Simulation summary

Q: What does harmonic transition-state theory on rev-vdW-DF2 give for the reaction Ru(C2H5)(Cp)* → Ru(Cp)* + C2H5* on Ru(0001) (remark: this method missed its lab check on barriers; no saddle, as the path falls straight to the products)?
A: The log10 of the forward rate constant in s⁻¹ (200 °C) is 10.6, the log10 of the forward rate constant in s⁻¹ (300 °C) is 11.0, the log10 of the forward rate constant in s⁻¹ (400 °C) is 11.2 and the log10 of the backward rate constant in s⁻¹ (300 °C, per site at unit coverages) is 5.6.